{"compound": "gaseous SiFBr2I", "system": "name: dibromofluoroiodosilane", "method": "G0W0@ωB97X-D3(BJ)//ωB97X-D3(BJ)", "BE of occupied level 7 (levels counted from the highest, degeneracies grouped) [eV]": 15.9, "BE of occupied level 8 (levels counted from the highest, degeneracies grouped) [eV]": 16.7, "BE of occupied level 9 (levels counted from the highest, degeneracies grouped) [eV]": 19.0}
{"compound": "gaseous SiCl2(OiPr)", "system": "name: dichloro(isopropoxo)silicon", "method": "G0W0@ωB97X-D3(BJ)//ωB97X-D3(BJ)", "remark": "not checked against measurements", "BE of occupied level 7 (levels counted from the highest, degeneracies grouped) [eV]": 12.8, "BE of occupied level 8 (levels counted from the highest, degeneracies grouped) [eV]": 13.1, "BE of occupied level 9 (levels counted from the highest, degeneracies grouped) [eV]": 13.4, "BE of occupied level 10 (levels counted from the highest, degeneracies grouped) [eV]": 13.7, "BE of occupied level 11 (levels counted from the highest, degeneracies grouped) [eV]": 14.0, "BE of occupied level 12 (levels counted from the highest, degeneracies grouped) [eV]": 14.3}
{"compound": "gaseous SH(OiPr)", "system": "name: hydrido(isopropoxo)sulfur", "method": "G0W0@ωB97X-D3(BJ)//ωB97X-D3(BJ)", "BE of occupied level 7 (levels counted from the highest, degeneracies grouped) [eV]": 14.2, "BE of occupied level 8 (levels counted from the highest, degeneracies grouped) [eV]": 14.7, "BE of occupied level 9 (levels counted from the highest, degeneracies grouped) [eV]": 15.4, "BE of occupied level 10 (levels counted from the highest, degeneracies grouped) [eV]": 15.9, "BE of occupied level 11 (levels counted from the highest, degeneracies grouped) [eV]": 17.3, "BE of occupied level 12 (levels counted from the highest, degeneracies grouped) [eV]": 19.6}
{"compound": "gaseous Ge(NHMe)4", "system": "name: tetrakis(methylamino)germane", "method": "G0W0@ωB97X-D3(BJ)//ωB97X-D3(BJ)", "BE of occupied level 7 (levels counted from the highest, degeneracies grouped) [eV]": 13.8, "BE of occupied level 8 (levels counted from the highest, degeneracies grouped) [eV]": 14.1, "BE of occupied level 9 (levels counted from the highest, degeneracies grouped) [eV]": 14.6, "BE of occupied level 10 (levels counted from the highest, degeneracies grouped) [eV]": 15.0, "BE of occupied level 11 (levels counted from the highest, degeneracies grouped) [eV]": 15.4, "BE of occupied level 12 (levels counted from the highest, degeneracies grouped) [eV]": 16.2}
{"compound": "gaseous Ru(dmbd)(CO)", "system": "name: carbonyl(2,3-dimethylbutadiene)ruthenium", "method": "G0W0@ωB97X-D3(BJ)//ωB97X-D3(BJ)", "remark": "not checked against measurements", "BE of occupied level 7 (levels counted from the highest, degeneracies grouped) [eV]": 12.5, "BE of occupied level 8 (levels counted from the highest, degeneracies grouped) [eV]": 12.8, "BE of occupied level 9 (levels counted from the highest, degeneracies grouped) [eV]": 13.2, "BE of occupied level 10 (levels counted from the highest, degeneracies grouped) [eV]": 13.8, "BE of occupied level 11 (levels counted from the highest, degeneracies grouped) [eV]": 14.4, "BE of occupied level 12 (levels counted from the highest, degeneracies grouped) [eV]": 14.5}